DFT results

We ran r²SCAN+rVV10 on wurtzite Al₀.₆₇Sc₀.₃₃N doped with 50% Ga on the cation sites (zero stress, one Ga₂₄Sc₁₆Al₈N₄₈ special quasirandom structure (SQS)) (remark: this method missed its lab check) and found that its high-frequency dielectric constant perpendicular to the c axis is 5.54 and its ion-clamped dielectric constant parallel to c is 5.74.
When wurtzite GaN doped with 8.33% La on the cation sites ((0001)-oriented film at -2% biaxial strain, single Ga₄₄La₄N₄₈ special quasirandom structure) is calculated with r²SCAN+rVV10 (remark: this method missed its lab check), the high-frequency dielectric constant perpendicular to the c axis is 5.70 and the ion-clamped dielectric constant parallel to c is 6.00.
We ran HSE06 hybrid DFT on wurtzite Al₀.₇₅Sc₀.₂₅N doped with 12.5% Gd on the cation sites (zero stress, one Al₃₀Sc₁₂Gd₆N₄₈ special quasirandom structure (SQS)) (remark: the same calculation in r2SCAN+rVV10 missed its lab check) and found that its high-frequency dielectric constant perpendicular to the c axis is 4.95 and its ion-clamped dielectric constant parallel to c is 5.15.
We ran DFT-LDA on wurtzite-structure Al₀.₆₇Sc₀.₃₃N containing 8.33 at.% magnesium and 8.33 at.% silicon relative to total cations (zero stress, one Al₂₄Sc₁₆Si₄Mg₄N₄₈ special quasirandom structure (SQS)) (remark: the same calculation in r2SCAN+rVV10 missed its lab check) and found that its high-frequency dielectric constant perpendicular to the c axis is 5.39 and its ion-clamped dielectric constant parallel to c is 5.71.
When wurtzite Al₀.₇₅Sc₀.₂₅N doped with 16.7% Ga on the cation sites ((0001)-oriented film at +1% biaxial strain, single Al₂₈Sc₁₂Ga₈N₄₈ special quasirandom structure) is calculated with r2SCAN meta-GGA (remark: the same calculation in r2SCAN+rVV10 missed its lab check), the high-frequency dielectric constant perpendicular to the c axis is 4.98 and the ion-clamped dielectric constant parallel to c is 5.19.
We ran DFT (PBEsol) on wurtzite AlN with O on 6.25% of the anion sites and compensating vacancies on 2.08% of the cation sites ((0001) film at +1% biaxial strain, Al47N45O3 cell) (remark: the same calculation in r2SCAN+rVV10 missed its lab check) and found that its high-frequency dielectric constant perpendicular to the c axis is 4.45 and its ion-clamped dielectric constant parallel to c is 4.65.
When wurtzite GaN doped with 25% La on the cation sites (zero stress, one Ga₃₆La₁₂N₄₈ special quasirandom structure (SQS)) is calculated with r2SCAN meta-GGA (remark: the same calculation in r2SCAN+rVV10 missed its lab check), the high-frequency dielectric constant perpendicular to the c axis is 6.52 and the ion-clamped dielectric constant parallel to c is 6.55.
When wurtzite-structure AlN containing 8.33 at.% boron and 8.33 at.% lutetium relative to total cations (zero stress, one Al₄₀B₄Lu₄N₄₈ special quasirandom structure (SQS)) is calculated with r²SCAN+rVV10 (remark: this method missed its lab check), the high-frequency dielectric constant perpendicular to the c axis is 4.55 and the ion-clamped dielectric constant parallel to c is 4.68.
We ran DFT-LDA on wurtzite-structure AlN containing 16.7 at.% magnesium and 8.33 at.% tantalum relative to total cations (zero stress, one Al₃₆Mg₈Ta₄N₄₈ special quasirandom structure (SQS)) (remark: the same calculation in r2SCAN+rVV10 missed its lab check) and found that its high-frequency dielectric constant perpendicular to the c axis is 4.91 and its ion-clamped dielectric constant parallel to c is 5.21.
When wurtzite GaN with In on 8.33% of the cation sites ((0001) film at 0% biaxial strain, one quasi-random Ga44In4N48 cell) is calculated with r2SCAN meta-GGA (remark: the same calculation in r2SCAN+rVV10 missed its lab check), the high-frequency dielectric constant perpendicular to the c axis is 5.54 and the ion-clamped dielectric constant parallel to c is 5.71.
We ran DFT-LDA on wurtzite Al0.67Sc0.33N with Zn on 2.08% of the cation sites and Hf on 2.08% of the cation sites (stress-free, one quasi-random Al30Sc16HfZnN48 cell) (remark: the same calculation in r2SCAN+rVV10 missed its lab check) and found that its high-frequency dielectric constant perpendicular to the c axis is 5.46 and its ion-clamped dielectric constant parallel to c is 5.80.
We ran r2SCAN meta-GGA on wurtzite-structure AlN containing 4.17 at.% magnesium and 4.17 at.% tin relative to total cations (zero stress, one Al₄₄Mg₂Sn₂N₄₈ special quasirandom structure (SQS)) (remark: the same calculation in r2SCAN+rVV10 missed its lab check) and found that its high-frequency dielectric constant perpendicular to the c axis is 4.29 and its ion-clamped dielectric constant parallel to c is 4.49.
We ran DFT (PBEsol) on wurtzite Zn0.67Mg0.33O with Be on 8.33% of the cation sites (stress-free, one quasi-random Zn28Mg16Be4O48 cell) (remark: the same calculation in r2SCAN+rVV10 missed its lab check) and found that its high-frequency dielectric constant perpendicular to the c axis is 3.95 and its ion-clamped dielectric constant parallel to c is 4.03.
We ran DFT-LDA on wurtzite Ga₀.₇₅Sc₀.₂₅N doped with 16.7% In on the cation sites (zero stress, one Ga₂₈Sc₁₂In₈N₄₈ special quasirandom structure (SQS)) (remark: the same calculation in r2SCAN+rVV10 missed its lab check) and found that its high-frequency dielectric constant perpendicular to the c axis is 6.28 and its ion-clamped dielectric constant parallel to c is 6.51.
We ran r2SCAN meta-GGA on wurtzite-structure GaN containing 25 at.% beryllium and 25 at.% silicon relative to total cations (zero stress, one Ga₂₄Be₁₂Si₁₂N₄₈ special quasirandom structure (SQS)) (remark: the same calculation in r2SCAN+rVV10 missed its lab check) and found that its high-frequency dielectric constant perpendicular to the c axis is 4.87 and its ion-clamped dielectric constant parallel to c is 5.03.
When wurtzite Ga₀.₇₅Sc₀.₂₅N doped with 33.3% Al on the cation sites (zero stress, one Ga₂₀Al₁₆Sc₁₂N₄₈ special quasirandom structure (SQS)) is calculated with HSE06 hybrid DFT (remark: the same calculation in r2SCAN+rVV10 missed its lab check), the high-frequency dielectric constant perpendicular to the c axis is 4.98 and the ion-clamped dielectric constant parallel to c is 5.15.